Crystal; Symmetry; Method; Atomic volume [Å^3/atom]
CsRbAu; Cmcm, #63; r²SCAN; 63.1